vdW-DF3-opt1 predicts that HfNbSeSTe2 (P1) (remark: doubtful: it includes the strain energy of another functional's geometry) has a ΔE_mix vs. Cm HfNbSe2Te2 and Cm HfNbS2Te2 of 1.627 meV per atom.